Cu<sub>2</sub>InBr<sub>8</sub> (space group C2/m, no. 12) by r2SCAN+rVV10 → J<sub>s</sub> 0.035 T, spin polarisation at the Fermi level -100 %
La8Al2Sn (space group Immm) by DFT-r2SCAN → total DOS at the Fermi energy calculated with SOC 1.09 per eV per atom